## PtCuPS2 (space group Cmc21)
PET-OMAD-S (machine-learned potential) results
lowest Γ-point phonon frequency excluding acoustic modes (imaginary reported as negative): 86.13 cm-1

## NbRuCo$_2$ intermetallic (space group #123)
PET-MAD-S 1.6 (machine-learned potential) results
lowest Γ-point phonon frequency excluding acoustic modes (imaginary reported as negative): 147.4 cm-1

## rubidium nitride RbN$_3$ (space group #166)
PET-OMAD-S (machine-learned potential) results
lowest Γ-point phonon frequency excluding acoustic modes (imaginary reported as negative): 116.1 cm-1

## ordered SnS$_{0.5}$Se$_{0.5}$ (space group #141), under 2 GPa pressure
r²SCAN results
lowest Γ-point phonon frequency excluding acoustic modes (imaginary reported as negative): -73.03 cm-1

## AlGeO$_3$ (space group #162)
r²SCAN results
lowest Γ-point phonon frequency excluding acoustic modes (imaginary reported as negative): 202.2 cm-1
mean κ$_{lat}$ (T = 300 K): 43.94 W m⁻¹ K⁻¹
κ$_{ph}$(300 K) perpendicular to the c axis: 49.88 W m⁻¹ K⁻¹
κ$_L$,c(300 K): 32.05 W m⁻¹ K⁻¹
directionally averaged lattice thermal conductivity at 300 K without isotope scattering: 45.61 W m⁻¹ K⁻¹

## SrLaAg2Ga2 (space group P-3m1)
PET-OMAD-S (machine-learned potential) results
lowest Γ-point phonon frequency excluding acoustic modes (imaginary reported as negative): 72.25 cm-1

## BaO3 (space group Aea2), at 7.5 GPa
r²SCAN results
lowest Γ-point phonon frequency excluding acoustic modes (imaginary reported as negative): -57.18 cm-1
mean high-frequency relative permittivity: 3.169
static refractive index n(0) averaged over directions: 1.780

## Zn$_2$Al intermetallic (space group #12), cell parameters taken from Au$_2$Al
GGA-PBEsol results
lowest Γ-point phonon frequency excluding acoustic modes (imaginary reported as negative): 49.15 cm-1

## Ti3S2Se4 (space group P3m1)
r2SCAN+D3(BJ) results
lowest Γ-point phonon frequency excluding acoustic modes (imaginary reported as negative): 26.35 cm-1

## tantalum iridium boride TaIr$_2$B$_4$ (space group #71)
HSE06 results
lowest Γ-point phonon frequency excluding acoustic modes (imaginary reported as negative): 59.39 cm-1

## 15R-SiC (space group R3m), -0.8% biaxial strain in the (11-20) plane
HSE06 results
lowest Γ-point phonon frequency excluding acoustic modes (imaginary reported as negative): 169.2 cm-1

## nickel gallium fluoride NiGaF$_6$ (space group #148)
GGA-PBEsol results
remark: doubtful
lowest Γ-point phonon frequency excluding acoustic modes (imaginary reported as negative): -94.63 cm-1

## tetragonal CHN, under 1.5 GPa pressure
vdW-DF-C09 results
lowest Γ-point phonon frequency excluding acoustic modes (imaginary reported as negative): 286.7 cm-1

## Bi$_2$GeO$_5$ (space group #36), +3% (001) biaxial strain
r²SCAN results
lowest Γ-point phonon frequency excluding acoustic modes (imaginary reported as negative): 35.59 cm-1
mean high-frequency relative permittivity: 4.724
static refractive index n(0) averaged over directions: 2.174

## InGa5Sb6 (space group P-4m2)
GGA-PBEsol results
lowest Γ-point phonon frequency excluding acoustic modes (imaginary reported as negative): 34.34 cm-1
mean κ$_{lat}$ (T = 300 K): 13.53 W m⁻¹ K⁻¹
κ$_{ph}$(300 K) perpendicular to the c axis: 14.97 W m⁻¹ K⁻¹
κ$_L$,c(300 K): 10.65 W m⁻¹ K⁻¹
directionally averaged lattice thermal conductivity at 300 K without isotope scattering: 13.70 W m⁻¹ K⁻¹

## fluorite-type AuIn$_2$, +0.5% (110) biaxial strain
r²SCAN results
lowest Γ-point phonon frequency excluding acoustic modes (imaginary reported as negative): 112.1 cm-1

## ZrSn$_2$S$_2$Se$_4$ (space group #156)
r2SCAN+D3(BJ) results
lowest Γ-point phonon frequency excluding acoustic modes (imaginary reported as negative): 20.15 cm-1

## strontium tin oxide Sr$_2$SnO$_4$ (space group #64), -2% (100) biaxial strain
r²SCAN results
lowest Γ-point phonon frequency excluding acoustic modes (imaginary reported as negative): -25.43 cm-1

## ordered Cd$_{0.5}$Hg$_{0.25}$Zn$_{0.25}$Se (space group #8), -0.8% (001) biaxial strain
HSE06 results
lowest Γ-point phonon frequency excluding acoustic modes (imaginary reported as negative): 28.09 cm-1

## barium aluminum lead oxide BaAl$_2$PbO$_6$ (space group #148)
GGA-PBEsol results
lowest Γ-point phonon frequency excluding acoustic modes (imaginary reported as negative): 69.99 cm-1
mean high-frequency relative permittivity: 3.589
static refractive index n(0) averaged over directions: 1.894
birefringence (n$_e$ − n$_o$): -0.135

## Al$_2$SiTe (space group #122)
PBE0 results
lowest Γ-point phonon frequency excluding acoustic modes (imaginary reported as negative): 80.63 cm-1

## CoNiCuAl$_2$ intermetallic (space group #156)
HSE06 results
lowest Γ-point phonon frequency excluding acoustic modes (imaginary reported as negative): 162.7 cm-1

## ordered In$_{0.5}$Al$_{0.5}$P$_{0.5}$As$_{0.5}$ (space group #25), +1.5% uniaxial strain parallel to [001]
GGA-PBEsol results
lowest Γ-point phonon frequency excluding acoustic modes (imaginary reported as negative): 45.59 cm-1

## Ca$_6$Si$_2$O (space group #225)
HSE06 results
lowest Γ-point phonon frequency excluding acoustic modes (imaginary reported as negative): -67.16 cm-1